[EAM (force field)] Ta3Cu2Al3 (P3m1) (remark: without LO-TO splitting): highest-frequency Γ mode without LO–TO splitting = 258 cm-1
[DFT (PBEsol)] Ni6AuZn5 (P2/m) (remark: without LO-TO splitting): highest-frequency Γ mode without LO–TO splitting = 276 cm-1
[DFT (PBEsol)] Pt5NiCu6 (Immm) (remark: without LO-TO splitting): highest-frequency Γ mode without LO–TO splitting = 246 cm-1
[PET-OMat-S (machine-learned potential)] FePt4Ni3 (I4/mmm) (remark: without LO-TO splitting): highest-frequency Γ mode without LO–TO splitting = 247 cm-1
[EAM (force field)] MgPt5Al2 (I4/mmm) (remark: doubtful: it relaxed to a cell whose proportions differ from the given one's by over 8%; without LO-TO splitting): highest-frequency Γ mode without LO–TO splitting = 381 cm-1
[DFT (PBEsol)] MgPd5Al4 (P4/mmm) (remark: without LO-TO splitting): highest-frequency Γ mode without LO–TO splitting = 323 cm-1
[DFT (PBEsol)] SnGeSe4 (P-42c) (remark: without LO-TO splitting): highest-frequency Γ mode without LO–TO splitting = 301 cm-1
[PET-OMat-S (machine-learned potential)] HfMoN2 (Pnma) (remark: without LO-TO splitting): highest-frequency Γ mode without LO–TO splitting = 683 cm-1
[DFT (PBEsol)] Mg2Hf2Ti (I4/mmm) (remark: without LO-TO splitting): highest-frequency Γ mode without LO–TO splitting = 247 cm-1
[DFT (PBEsol)] K2Pb2AsSb (P3m1) (remark: without LO-TO splitting): highest-frequency Γ mode without LO–TO splitting = 168 cm-1
[DFT (PBEsol)] MgLa2N2 (I4/mmm) (remark: without LO-TO splitting): highest-frequency Γ mode without LO–TO splitting = 403 cm-1
[DFT (PBEsol)] Y2HfN3 (P-3m1) (remark: without LO-TO splitting): highest-frequency Γ mode without LO–TO splitting = 523 cm-1